ZnPbP2 in I-42d / r2SCAN meta-GGA / lowest optical phonon at the zone centre (negative if imaginary): 63.10 cm⁻¹
tetragonal RhNb2Si2 in P4/mbm / r2SCAN+D3(BJ)-ATM / volume: 14.8 Å³ per atom
orthorhombic MoYN3 in Ama2 / PET-OMat-S (machine-learned potential) / bulk modulus: 132 GPa
orthorhombic BiCu2In in Pmmn / optB86b-vdW (remark: doubtful: it includes the strain energy of another functional's geometry) / formation energy: 0.06 eV per atom
orthorhombic Ca3SiO in Imma, +1% (001) biaxial strain / PET-MAD-S 1.6 (machine-learned potential) / energy relative to the unstrained cell: 1.906 meV/atom / mean in-plane stress, positive in tension: 1.427 GPa
monoclinic VF2Cl2 in P2/c, external pressure of 1.5 GPa / MS1 / net magnetic moment: 0.20 μB per atom
rhombohedral V3TaTi4C4 in R3m / PET-OMAD-S (machine-learned potential) (remark: doubtful: the cell is unstable against strain in DFT) / elastic constant C44: 41.14 GPa / Poisson's ratio (Hill average): 0.406 / longitudinal speed of sound in a polycrystal: 5.742 km/s / transverse speed of sound in a polycrystal: 2.282 km/s / elastic Debye temperature: 334.4 K
Si5C in P3m1 / PET-OMat-S (machine-learned potential) / volume: 16.8 Å³ per atom
trigonal In2Mg2S2Se3 in P-3m1 / rVV10 / bulk modulus: 38 GPa
monoclinic AlAuS2 in C2/c, +0.75% (001) biaxial strain / r2SCAN meta-GGA / longest distance from Al to its first shell of neighbours: 2.508 Å / strain normal to the (001) plane: -0.774 %
hexagonal MgBaOPo in P6_3mc, +3% (0001) biaxial strain / HSE06 hybrid DFT / strain normal to the (0001) plane: -2.010 %
monoclinic Y2Si2O7 in C2/m, in the Sc2Si2O7 lattice / HSE06+BSE / refractive index at 589 nm with excitons: 1.863 [expt.: unstrained Y2Si2O7 (phase not stated): refractive index 1.738 (at 589 nm, middle principal value)]
monoclinic NbScS4 in P2/c / DFT (PBEsol) / transverse speed of sound in a polycrystal: 2.103 km/s / elastic Debye temperature: 263.5 K
tetragonal IrRh5 in P4/mmm / r2SCAN meta-GGA / volume: 13.8 Å³ per atom
rhombohedral B6AlP5As2 in R3m / DFT (PBEsol) / density of states within about 0.4 eV of the Fermi level: 0.153 states/eV per atom
A15 SnZr3 / r2SCAN meta-GGA / density: 7.281 g/cm³ / mean distance to the nearest neighbour: 2.901 Å / lattice constant a: 5.635 Å / mean distance from the Zr site to its 14 nearest neighbours: 3.275 Å [expt.: a = 5.634 Å (beta-W type, Guinier X-ray diffraction)]